First-principles data

Tl4SiS4 (I-4); r²SCAN+rVV10; net moment: 0.00 μB/atom
2H-YCuO2 (P6_3/mmc); HSE06; net moment: 0.00 μB/atom
InAlO3 (P63/mmc); HSE06; net moment: 0.00 μB/atom
HfOS (R-3m); r²SCAN; net moment: 0.00 μB/atom
Sc2Se3 (P3m1); r²SCAN; net moment: 0.00 μB/atom
alpha-Sr2V2O7 (P-1); r²SCAN; net moment: 0.00 μB/atom
lanthanum osmium silicide (LaOsSi) (P4/nmm); r²SCAN; net moment: 0.00 μB/atom
V3BeN (Cmcm); r²SCAN; net moment: 0.00 μB/atom